Calculated properties

Task: estimate the RPBE//PBE0-D3(BJ) result for the gas-phase reaction Mo(CH2CHCHCH2)3 → Mo(CH2CHCHCH2)2 + CH2CHCHCH2 (remark: not checked against measurements; a ground state's spin is unsure).
Answer: Δ_rH(298 K) 78.4 kJ mol⁻¹

Q: What does PBE0-D3(BJ)//ωB97X-D3(BJ) give for the gas-phase dissociative ionization e⁻ + GeH(SiH3) → GeH⁺ + SiH3 + 2 e⁻ (remark: not checked against measurements)?
A: The thermochemical threshold at 0 K is 10.25 eV.

Q: What does scalar-relativistic r2SCAN give for an isolated neutral Mg–Co atom pair (most stable electronic state found)?
A: The ε_HOMO(R = 1 Å) is -3.08 eV, the ε_HOMO(R = 1.1 Å) is -3.34 eV, the ε_HOMO(R = 1.2 Å) is -3.18 eV, the ε_HOMO(R = 1.3 Å) is -2.71 eV, the ε_HOMO(R = 1.4 Å) is -3.30 eV and the ε_HOMO(R = 1.5 Å) is -3.24 eV.

Q: What does rev-vdW-DF2 give for CH3CHCHN(CH2)CH2 adsorbed on Si-terminated NiSi2(111)?
A: The minimum bond length from adsorbed-species carbon to surface silicon is 1.99 Å, the longest intra-adsorbate C-N bond length is 1.47 Å and the r_max(C–C), adsorbate-internal bonds is 1.52 Å.

Task: estimate the PBE0-D3(BJ)//ωB97X-D3(BJ) result for the gas-phase reaction Mo(CO)5 + Si(NH2)(OSiH3)3 → MoH(NHSi(OSiH3)3)(CO)5 (second reactant: a molecular model of an amino group on oxide; surface modeled: silicon oxynitride) (remark: not checked against measurements; the pair has a much lower bound form, so the molecule may stay on the site instead; the product's new H bridges the metal and a ligand's carbon).
Answer: Δ_rH(298 K) 47.4 kJ mol⁻¹

Task: estimate the HSE06 on r2SCAN geometries (VASP) result for interstitial Li at the (5,3) triple Shockley stacking fault on the (0001) plane of SiC [P63mc, no. 186] (4H stacking, Zhdanov indices ordered towards the Si face, total charge +1 e) (remark: not checked against measurements; uncertain by about 0.01 eV from the potential step across the fault).
Answer: energy of segregation from the guest's lower-energy side of the polar fault to its preferred site within or next to the fault (negative when bound) 0.063 eV

Task: estimate the r2SCAN+rVV10 result for a 6-atom Cu cluster on the bare ZrN(100) surface (energetically best mounded or standing shape).
Answer: closest Cu···Cu contact within the cluster 2.35 Å, minimum distance to surface N atoms 1.97 Å, net Bader charge of the cluster -1.07 e, Hirshfeld-partitioned net spin moment on the supported cluster 0.0 Bohr magnetons and E_adh (vs. isolated cluster at its as-adsorbed geometry, positive if bound) 8.04 eV

Task: estimate the scalar-relativistic r2SCAN result for an isolated pair of neutral Sr and Ba atoms (lowest electronic state found, positive if the Ba end is positive).
Answer: dipole moment at R = 2.4 Å 1.72 D, dipole moment at R = 2.6 Å 3.13 D, dipole moment at R = 2.8 Å 3.91 D, dipole moment at R = 3 Å 4.39 D, dipole moment at R = 3.25 Å 4.82 D and dipole moment at R = 3.5 Å 5.13 D

Task: estimate the DD-PBE0 on r2SCAN geometries result for an interstitial metal atom, Sr, in a-SiN:H with hydrogen concentration of 20 at.% (E_F = E_g/2 above the VBM) (remark: not checked against measurements; the glass is a bond-switching model; no lower charge was tried; the guest binds to a flaw of the glass in some cells).
Answer: charge state with the lowest formation energy 0.00 e

Task: estimate the ωB97M-V//ωB97X-D3(BJ) result for the gas-phase ion-pair formation e⁻ + SiCpF → SiF⁺ + Cp⁻ + e⁻ (remark: not checked against measurements).
Answer: thermochemical threshold at 0 K 8.73 eV

Q: What does RPBE//r2SCAN+rVV10 give for the reaction Al(CH3)2* + F* → Al vacancy + AlF(CH3)2(g) at a top Al atom (originally bonded to 4 F and 2 O) on amorphous AlOF (a-AlOF) (restructured surface, 1.39 nm² supercell) (remark: not checked against measurements; a state may be metastable; one site of one small amorphous model)?
A: The energy cost of releasing the etch product from the surface into the gas phase is 1.27 eV.

Task: estimate the LAK on r2SCAN geometries result for an O atom (bonded to 2 In and 1 Ga; to 2 In, 1 Ga and 1 Zn without the defect; 3.06 Å from the defect) at an O vacancy (charge +2; the missing O was bonded to 1 In, 1 Ga and 1 Zn; nearest metals In at 2.6 Å, Zn at 2.7 Å, Zn at 2.8 Å, Ga at 2.9 Å and In at 3.1 Å) in amorphous InGaZnO4 (cooled at 270 K/ps) (remark: such values missed their lab check; a learned potential made the glass; includes a lasting rearrangement of the glass).
Answer: ¹⁷O C_Q 4.47 MHz